We ran DFT-PBE on CaNi2Si in Pmmn and found that its net spin moment is 0.0 μB/atom.
We ran r2SCAN+U on Mn3Al2B3O12 in Ia-3d (remark: the magnetic order is undecided) and found that its net spin moment is 0.6 μB/atom.